Calculated properties

Ca$_{2}$In$_{2}$O$_{5}$ (space group Pnma) | DFT (r2SCAN) | strongest infrared line: 307 cm-1 | strongest infrared line's intensity: 1142 km/mol | total infrared intensity: 5832 km/mol | highest polar longitudinal frequency: 646 cm-1
NaEuGeO4 (space group Pnma) | r2SCAN and HSE06 | strongest infrared line: 626 cm-1 | strongest infrared line's intensity: 741 km/mol | total infrared intensity: 4493 km/mol | highest polar longitudinal frequency: 831 cm-1
Bi$_{12}$CoO$_{20}$ sillenite | r2SCAN+U and HSE06 | strongest infrared line: 305 cm-1 | strongest infrared line's intensity: 5693 km/mol | total infrared intensity: 34719 km/mol | highest polar longitudinal frequency: 639 cm-1
P$_{2}$S$_{7}$ (space group P2$_{1}$/c) | r2SCAN+rVV10 and r2SCAN | strongest infrared line: 674 cm-1 | strongest infrared line's intensity: 1000 km/mol | total infrared intensity: 2431 km/mol | highest polar longitudinal frequency: 706 cm-1
MgInAlTe$_{4}$ (space group I-4) | r2SCAN+rVV10 and r2SCAN | strongest infrared line: 239 cm-1 | strongest infrared line's intensity: 519 km/mol | total infrared intensity: 1643 km/mol | highest polar longitudinal frequency: 341 cm-1
CaAg(SeO$_{4}$)$_{2}$ (space group C2/m) | r2SCAN and HSE06 | strongest infrared line: 793 cm-1 | strongest infrared line's intensity: 1913 km/mol | total infrared intensity: 6999 km/mol | highest polar longitudinal frequency: 958 cm-1
Pr2NiZrO6 (space group P21/c) | r2SCAN+U and HSE06 | strongest infrared line: 365 cm-1 | strongest infrared line's intensity: 1307 km/mol | total infrared intensity: 9490 km/mol | highest polar longitudinal frequency: 651 cm-1
Zn$_{2}$SeS (space group R3m) | DFT (r2SCAN) | strongest infrared line: 260 cm-1 | strongest infrared line's intensity: 350 km/mol | total infrared intensity: 916 km/mol | highest polar longitudinal frequency: 333 cm-1
BaSrCaWO$_{6}$ (space group P-1) | DFT (r2SCAN) | strongest infrared line: 585 cm-1 | strongest infrared line's intensity: 1193 km/mol | total infrared intensity: 10349 km/mol | highest polar longitudinal frequency: 734 cm-1
Ta$_{9}$NbO$_{25}$ (space group I-4) | DFT (r2SCAN) | strongest infrared line: 524 cm-1 | strongest infrared line's intensity: 10848 km/mol | total infrared intensity: 69073 km/mol | highest polar longitudinal frequency: 1012 cm-1
SrCa2As2 (space group P-3m1) | r2SCAN+rVV10 and r2SCAN | strongest infrared line: 212 cm-1 | strongest infrared line's intensity: 704 km/mol | total infrared intensity: 1343 km/mol | highest polar longitudinal frequency: 255 cm-1
MgFeP$_{2}$O$_{7}$ (space group P-1) | r2SCAN+U and HSE06 | strongest infrared line: 1101 cm-1 | strongest infrared line's intensity: 1378 km/mol | total infrared intensity: 8168 km/mol | highest polar longitudinal frequency: 1249 cm-1
Na$_{2}$ZnSi$_{3}$O$_{8}$ (space group P2$_{1}$) | DFT (r2SCAN) | strongest infrared line: 965 cm-1 | strongest infrared line's intensity: 1189 km/mol | total infrared intensity: 8157 km/mol | highest polar longitudinal frequency: 1167 cm-1
cubic RbCaF$_{3}$ | DFT (r2SCAN) | strongest infrared line: 417 cm-1 | strongest infrared line's intensity: 686 km/mol | total infrared intensity: 1136 km/mol | highest polar longitudinal frequency: 501 cm-1
Zn4TeSe3 (space group R3m) | r2SCAN+rVV10 and r2SCAN | strongest infrared line: 196 cm-1 | strongest infrared line's intensity: 534 km/mol | total infrared intensity: 1318 km/mol | highest polar longitudinal frequency: 246 cm-1
B1 PbTe | r2SCAN+rVV10 and r2SCAN | strongest infrared line: 35 cm-1 | strongest infrared line's intensity: 1233 km/mol | total infrared intensity: 1233 km/mol | highest polar longitudinal frequency: 119 cm-1; vs lab value: zone-centre LO phonon = 114 cm⁻¹ (unscreened LO frequency)